transition-state theory on ωB97M-V//r2SCAN+rVV10 gives MoOF4 adsorbed on a full inhibitor layer of (dimethylamino)trimethylsilane (bound by SiMe3(NMe2) + H* → SiC3H9* + C2H7N; 2.8 per nm²) on amorphous SiO2 with 4.1 OH per nm² (1.45 nm² cell, gas at 10 Pa) (remark: not checked against measurements; one patch of a glass that a learned potential made; the slab has a lower form; with estimated vibrations) a log₁₀ of the equilibrium fractional surface coverage of the undissociated molecule at 400 °C, reactions excluded of -9.1.